Simulation summary

Task: estimate the r²SCAN result for vacancy-assisted Co migration in hexagonal C2 Si1 Ti3 (space group P63/mmc) (on the Si sublattice, in a pair with one Si vacancy) (remark: this method missed its lab check; a lower path may be missing).
Answer: activation energy of diffusion at a fixed vacancy concentration 0.68 eV

Task: estimate the r²SCAN result for an O atom (bonded to 1 In and 2 Ga; to 2 In and 1 Ga without the defect; 3.05 Å from the defect) at interstitial H (charge -1; as a hydroxyl; nearest metals In at 2.5 Å, Ga at 2.5 Å, Ga at 2.6 Å, Zn at 2.6 Å and In at 3.1 Å) in low-density a-InGaZnO4 (ρ = 5.53 g/cm³) (remark: such values missed their lab check; a learned potential made the glass; metals trap two of the electrons, and in HSE06 such forms are almost never as stable as charge +1; includes a lasting rearrangement of the glass).
Answer: quadrupole coupling C_Q of ¹⁷O 5.73 MHz and field-gradient asymmetry η 0.26

Task: estimate the RPBE//r2SCAN+rVV10 result for the reaction H(g) + Br* → HBr(g) (abstraction by a radical) at a surface Si atom on Br-covered Si(001)-2×1 (lateral cell area of 2.36 nm²) (remark: not checked against measurements).
Answer: adsorption energy before reaction (negative if bound) 0.06 eV, reaction energy (from the separated reactants to the separated products) -0.84 eV, reaction energy (from the separated reactants to the adsorbed products, before desorption) -0.72 eV and desorption energy of the gaseous product -0.12 eV

Task: estimate the LAK on r2SCAN geometries result for GaAs (space group F-43m) doped with 6.9×10²⁰ cm⁻³ Si occupying 3.12% of the As sublattice (regularly spaced neutral dopants, constrained to the pristine r2SCAN cell, no SO coupling) (remark: the same calculation in HSE06 missed its lab check).
Answer: rise of the absorption edge 0.378 eV, optical effective mass of the holes 0.424 m_e and unscreened plasma energy 1.49 eV

Task: estimate the r2SCAN with semicore states result for a Zn atom (bonded to 4 O at 1.95 to 2.14 Å) in amorphous ternary oxide containing indium and zinc in a mole ratio of 1 to 3 (no defects, quench #1) (remark: such values missed their lab check; a learned potential made the glass).
Answer: quadrupole coupling C_Q of ⁶⁷Zn 21.1 MHz

Q: What does r²SCAN give for an In atom (bonded to 5 O; 2.84 Å from the defect) at interstitial H (charge -1; as a hydroxyl; nearest metals In at 2.5 Å, Zn at 2.7 Å, In at 2.8 Å, In at 2.8 Å and In at 3.1 Å) in a-In–Ga–Zn–O with cation ratio In:Ga:Zn = 2:1:3 (remark: not checked against measurements; a learned potential made the glass; it may ionize in a larger cell; metals trap two of the electrons, and in HSE06 such forms are almost never as stable as charge +1; includes a lasting rearrangement of the glass; without the cell's charged background, about 0.2 eV higher per unit of positive charge; with the core hole its sign may differ)?
A: The initial-state In 1s binding-energy shift (relative to its element's mean in the defect-free film) is -0.09 eV and the initial-state In 1s binding-energy shift (relative to the same atom without the defect) is 0.12 eV.

Q: What does r2SCAN+rVV10 give for Li-doped antipolar orthorhombic Pbca ZrO2 with 6.25% Li on the cation sites and 4.69% charge-compensating O vacancies on the O sites (no applied stress, one SQS realization with cell contents Zr30Li2O61)?
A: The volume per cation site is 33.69 Å³.

Q: What does detailed balance with unit sticking on optB88-vdW//rev-vdW-DF2 give for the Al(CH3)2Cl adsorbate on Mo(321) (remark: the same calculation in rev-vdW-DF2 missed its lab check on binding energies; some starts fell apart, so it may be short-lived)?
A: The log10 of the desorption rate constant in s⁻¹ (200 °C) is -9.1, the log10 of the desorption rate constant in s⁻¹ (300 °C) is -4.2 and the log10 of the desorption rate constant in s⁻¹ (400 °C) is -0.9.